First-principles data

- clean Ir(111) surface, surface Ir atom (bonded to 9 Ir, and to Br of the adsorbate; 0.1 Å above the adsorbate-free surface's top heavy atom; one of 3 alike) beside intact adsorbed SiBr4, adsorbate coverage of 0.98 per nm²: r²SCAN+rVV10 (remark: at best metastable, as a reacted form is lower) shortest Ir–Ir bond 2.70 Å, max. Ir-Ir bond distance 2.74 Å, interatomic distance of the Ir-Br bond (substrate to adsorbate) 2.51 Å